{"formula": "InGaZnO4 (amorphous)", "case": "O atom (neighbours Zn at 2.07 Å (which has 4 O), In at 2.20 Å (5 O), In at 2.29 Å (5 O), In at 2.36 Å (5 O); 2.4 Å from the defect) at an O vacancy holding one H (charge -1; as H on metal; the missing O was bonded to 3 In; nearest metals In at 1.9 Å, In at 2.0 Å, In at 2.2 Å, Zn at 3.0 Å and In at 3.1 Å)", "xc": "HSE06 ΔSCF on r2SCAN geometries", "remark": "not checked against measurements; a learned potential made the glass; it may ionize in a larger cell; metals trap two of the electrons, and in HSE06 such forms are almost never as stable as charge +1; without the cell's charged background, about 0.2 eV higher per unit of positive charge", "core-level O 1s binding-energy shift (relative to its element's mean in the defect-free film) [eV]": -0.65}